Crystal; Space group; Case; Method; Result
CuFeSb; R-3m; Li substituting for Cu (6-fold site), 1 in 8; HSE; "mean density of states in a window of roughly ±0.4 eV centred on EF 0.335 states/eV per atom; DOS spin polarization near EF -12.42 %; total spin magnetic moment of the cell 21.18 Bohr magnetons; maximum local spin moment 2.899 Bohr magnetons"
CsCl-type LiTl(110) surface; -; 21.7 Å slab; MACE-MPA-0 (machine-learned potential); specific surface energy 0.45 J/m^2
ScAg2GaS4; I-4; -; HSE; "calculated widest band gap in the vicinity of the Fermi level 2.904 eV; calculated energy gap between occupied and unoccupied states 2.904 eV"
Ca4 Ir1 O6; #167; calcium-site hafnium (6-fold site), 1/16 substitution; TM; "total spin magnetic moment of the cell 2 Bohr magnetons; maximum local spin moment 0.509 Bohr magnetons"